{"formula": "tetragonal BaLaCu2Ge2", "sg": "#99", "xc": "HSE06", "E_form [eV/atom]": -0.51}
{"formula": "Cs4BiAsSb4", "sg": "Fmm2", "xc": "r2SCAN-L", "remark": "doubtful: it includes the strain energy of another functional's geometry", "E_form [eV/atom]": -0.49}
{"formula": "rhombohedral SrPbCl4", "sg": "#166", "case": "superlattice, 1/1 stacking", "xc": "r2SCAN", "E_form [eV/atom]": -2.10}
{"formula": "IrRu3", "sg": "Pmmm", "xc": "OFR2", "E_form [eV/atom]": 0.03}
{"formula": "orthorhombic V2CN", "sg": "#38", "xc": "r2SCAN", "E_form [eV/atom]": -0.64}
{"formula": "tetragonal Zr3PdZn2", "sg": "#99", "xc": "vdW-DF2", "E_form [eV/atom]": -0.35}
{"formula": "monoclinic Y2ScIn3Se6", "sg": "#12", "xc": "MACE-MPA-0 (machine-learned potential)", "E_form [eV/atom]": -1.28}
{"formula": "Ag3Al", "sg": "R-3m", "xc": "MACE-MPA-0 (machine-learned potential)", "E_form [eV/atom]": -0.03}
{"formula": "Sr2Au3Ga", "sg": "Pmm2", "xc": "OFR2", "E_form [eV/atom]": -0.70}
{"formula": "rhombohedral NiGaF6", "sg": "#148", "xc": "SCAN+rVV10", "remark": "doubtful: it includes the strain energy of another functional's geometry", "E_form [eV/atom]": -2.40}
{"formula": "monoclinic Bi2OSe2", "sg": "#12", "xc": "r2SCAN+rVV10", "remark": "doubtful: it includes the strain energy of another functional's geometry", "E_form [eV/atom]": -0.72}
{"formula": "rhombohedral KCa2Cd2As3", "sg": "#166", "xc": "HSE06", "remark": "doubtful: it includes the strain energy of another functional's geometry", "E_form [eV/atom]": -0.79}
{"formula": "ZrTiCu", "sg": "I4mm", "xc": "LDA", "E_form [eV/atom]": -0.11}
{"formula": "triclinic CsVOBrCl3", "sg": "#1", "xc": "TPSS", "remark": "doubtful: it includes the strain energy of another functional's geometry", "E_form [eV/atom]": -1.55}
{"formula": "rhombohedral MgSnCl6", "sg": "#148", "xc": "r2SCAN+D3(BJ)", "E_form [eV/atom]": -1.53}
{"formula": "Rb2NaAgTiSe4", "sg": "C222", "xc": "LDA", "E_form [eV/atom]": -1.05}
{"formula": "monoclinic ScSbO4", "sg": "#14", "xc": "LDA", "remark": "doubtful: it includes the strain energy of another functional's geometry", "E_form [eV/atom]": -2.70}
{"formula": "triclinic Y2Cl2I3Br", "sg": "#1", "xc": "HSE06+D3(BJ)", "E_form [eV/atom]": -2.23}
{"formula": "tetragonal Ca2AlNbO6", "sg": "#87", "xc": "SevenNet-l3i5 (machine-learned potential)", "E_form [eV/atom]": -2.94}
{"formula": "tetragonal Al2CO", "sg": "#122", "xc": "PBEsol", "E_form [eV/atom]": -1.26}
{"formula": "tetragonal MoVC", "sg": "#122", "xc": "HSE06", "E_form [eV/atom]": -0.27}
{"formula": "orthorhombic CdHgZnSe3", "sg": "#25", "xc": "PET-OMat-S (machine-learned potential)", "E_form [eV/atom]": -0.50}
{"formula": "orthorhombic TiMoPt2Al4", "sg": "#47", "xc": "r2SCAN", "E_form [eV/atom]": -0.64}
{"formula": "tetragonal Rh2IrAl3", "sg": "#123", "xc": "r2SCAN", "E_form [eV/atom]": -1.13}
{"formula": "hexagonal NiCu2Sn2", "sg": "#187", "xc": "HSE06", "E_form [eV/atom]": -0.15}
{"formula": "stannite Cu2CdSnTe4", "xc": "PET-OMat-S (machine-learned potential)", "E_form [eV/atom]": -0.23}
{"formula": "trigonal SnNbS3Se", "sg": "#156", "xc": "HSE06", "remark": "doubtful: it includes the strain energy of another functional's geometry", "E_form [eV/atom]": -0.68}
{"formula": "Zr2NbC2", "sg": "C2/c", "xc": "r2SCAN+SOC", "E_form [eV/atom]": -0.84}
{"formula": "orthorhombic Al2Ga2P2NSb", "sg": "#25", "xc": "PET-OMAD-S (machine-learned potential)", "E_form [eV/atom]": -0.35}
{"formula": "trigonal Y2In3Ga3N8", "sg": "#156", "xc": "PET-MAD-S 1.6 (machine-learned potential)", "E_form [eV/atom]": -0.62}
{"formula": "tetragonal Ba4ZnIn", "sg": "#123", "xc": "PBEsol", "E_form [eV/atom]": -0.23}
{"formula": "monoclinic NbSn3Se8", "sg": "#10", "xc": "r2SCAN", "remark": "doubtful: it includes the strain energy of another functional's geometry", "E_form [eV/atom]": -0.53}